Computed values

[rev-vdW-DF2 with spin-orbit coupling] a 3-layer stack of α-In2Se3 (fourfold side down) in AbBcA CaAbC BcCaB stacking, sites lettered from the bottom, anions in capitals (remark: not checked against measurements; rough, as the gap is nearly or fully closed): CBM weight on layer 2 from the bottom = 2 %, CBM weight on layer 3 from the bottom = 74 %
[r²SCAN] Mo1 N1 in Pnma, No. 62, Rh at an interstitial site (Rhᵢ) (remark: not checked against measurements; the perfect host can distort, which makes this less sure): heat of solution of Rh from bulk rhodium = 7.60 eV
[optB86b-vdW] PtSSe(Se-Pt-S)/ZrS₂ in AbC BcA stacking, PtSSe on top and its atoms listed from the bottom, sites lettered from the bottom, anions in capitals, strained to a common lattice (remark: not checked against measurements): electrostatic potential of the top vacuum region relative to the bottom one = -609.7 mV, rigid-layer shear (C) mode frequency = 13.6 1/cm, rigid-layer compressional mode frequency = 33.1 1/cm
[r²SCAN+rVV10] perovskite-type CaTiO₃ in which barium replaces 2 of the calcium atoms and zirconium replaces 2 of the titanium atoms in 8 formula units, one quasi-random cell, stress-free, space group Cc (remark: not checked against measurements): effective CN of Ca atoms = 7.6, maximum displacement of calcium atoms from their ideal sites = 0.50 Å, mean distance between titanium and its coordinating neighbours = 1.933 Å, min. Ti bond length = 1.806 Å, effective CN of Ti atoms = 5.2, maximum displacement of titanium atoms from their ideal sites = 0.23 Å
[HSE06 on r²SCAN geometries] amorphous In-Ga oxide (In:Ga = 1:2), O atom (bonded to 1 In and 2 Ga; 2.84 Å from the defect) at an O vacancy holding two H (charge 0; as two H on metals; the missing O was bonded to 2 Ga; nearest metals Ga at 1.7 Å, Ga at 1.9 Å, Ga at 2.6 Å, In at 3.4 Å and In at 3.5 Å) (remark: such values missed their lab check; a learned potential made the glass; includes a lasting rearrangement of the glass): C_Q(¹⁷O) = 5.45 MHz
[r²SCAN+rVV10] bare monoclinic HfO₂(-111), reaction Si2Cl6 → SiCl3* + SiCl3* (dissociative adsorption; SiCl3 = trichlorosilyl), 1.31 nm² cell (remark: not checked against measurements): reaction energy ΔEr with respect to the isolated reactants = -0.07 eV, reaction energy from the separated reactants to the product, at the best site found = -3.05 eV
[r²SCAN+rVV10] (101)-oriented α-cristobalite SiO₂ with a single-silanol surface concentration of 4.9 × 10¹⁴ cm⁻², surface O atom (bonded to Si, and to Ni of the adsorbate; 0.2 Å below the adsorbate-free surface's top heavy atom) beside the adsorbed product of the step O-Ni(acac)* + N2H4 → O-Ni(NHNH2)* + Hacac (earlier: Ni(acac)2 binds at O-H and loses acac as Hacac), coverage 0.61 per nm² (remark: the product may have lower forms): bonded O–Si distance = 1.57 Å, bond length between surface O and adsorbate Ni = 1.83 Å
[r²SCAN] amorphous Ga-Zn oxide (Ga:Zn = 2:1), Ga atom (neighbours O at 1.90, 1.92, 1.93, 1.97 and 2.00 Å; nearest metal Zn at 2.96 Å; 3.78 Å from the defect) at an O vacancy (charge +2; the missing O was bonded to 2 Ga and 1 Zn; nearest metals Zn at 1.7 Å, Ga at 2.2 Å, Ga at 2.6 Å, Ga at 3.1 Å and Zn at 3.1 Å) (remark: such values missed their lab check; a learned potential made the glass; includes a lasting rearrangement of the glass): ⁷¹Ga quadrupolar coupling constant C_Q = 17.2 MHz, EFG asymmetry parameter η = 0.80
[GGA-PBEsol] cobalt segregated at the Ir(111)∥TiN(001) coincidence interface, one solute atom per 1.02 nm², matched at 16:11 surface cells, rotated by 4.3°, TiN strained by 3.6% and 0.3% (remark: not checked against measurements; an idealized interface, with no sites tried inside the TiN): impurity segregation energy from substitutional solution in bulk iridium, energetically most favourable site (negative if bound) = -0.18 eV
[B3LYP-D4/C-PCM] the second transition state in the aqueous cleavage of the Si-O bond of SiF3-OSi(OH)3 (a cluster model of SiO2) by HF2⁻, 2 further explicit waters, etchant at 1 mol/L, associative path; at this point: Si-F forms and H transfer: Si-O bond distance (bond to the leaving group) = 1.689 Å, imag. freq. (abs. value) = 136 1/cm, Si-F distance (forming bond) = 2.336 Å, angle between the forming bond and the leaving-group bond = 84 degrees
[RPBE//r²SCAN+rVV10] Ag(111) surface carrying 3.5 adsorbed sulfur atoms per nm², with no termination before adsorption, reaction H2S(g) → S(surface) + H2(g), 0.86 nm² cell (remark: r2SCAN+rVV10 missed its lab check): average reaction energy from zero to this coverage = 0.05 eV
[RPBE] 2H-MoS₂, Cl-on-S substitution next to an O-on-S substitution (ClS–OS), 2H polytype, at the measured lattice, charge 0, Cs symmetry, local vibrational mode: the highest of 3, mainly a stretch of Mo-O: ν_harm = 502 1/cm
[RPBE ΔSCF on r²SCAN+rVV10 geometries] clean (010)-oriented NiSi surface (Pnma convention, b shorter than a and c), C atom (bonded to 3 H and N; one of 4 alike) of intact adsorbed Hf(NEtMe)4, coverage 0.44 per nm² (remark: not checked against measurements; the thin slab distorts; the surface is metastable, as it has a lower form; a charge-transfer final state, so the main line may lie higher): core-level C 1s binding-energy shift (relative to C bonded to 3 H and N in gaseous Hf(NEtMe)4, a mean over 4 such atoms, after adding the adsorbate-free surface's work function) = 0.16 eV
[HSE06 on r²SCAN+rVV10 geometries] Sr,W-codoped polar orthorhombic Hf₀.₅Zr₀.₅O₂ (Pca2₁) with 3.12% Sr and 3.12% W on the cation sites, stress-free, one quasi-random Hf15Zr15SrWO64 cell, uniform polarization reversal through the tetragonal structure: theoretical bandgap energy (at the transition state) = 4.36 eV
[HSE06] Al1 N1, Mg-on-Al substitution next to a Zn-on-Al substitution (MgAl–ZnAl), charge 0, spin 1, about Cs symmetry, nucleus: Al with 4 N at 1.88 to 1.89 Å, 1.88 Å from the atom with the most spin, mean of 2 alike: ²⁷Al quadrupolar coupling constant = 2.72 MHz, EFG asymmetry parameter η = 0.83, N↑ − N↓ in the atom's Voronoi cell = -0.002 electrons, s-projected spin magnetization within the atom's PAW sphere = -0.003 electrons, site-projected net spin of p character (PAW sphere) = -0.005 electrons, d contribution to the site's PAW-sphere spin magnetisation = 0.004 electrons
[HSE06 on r²SCAN+rVV10 geometries] Y in place of Hf at the 180° domain wall on (010) in polar orthorhombic (Pca21) HfO2, with the tetragonal pattern kept and the polar layers in register, at +1% biaxial strain across the polar axis, charge -1, defect at (0, 0, 0) of the non-polar parent's cell, one defect per 53 Å² of wall (remark: not checked against measurements; uncorrected for its images' field, which can attract the wall): defect–domain-wall binding energy (positive = attractive) = 0.028 eV, abs(E_domain 1 − E_domain 2) of the defect = 0.000 eV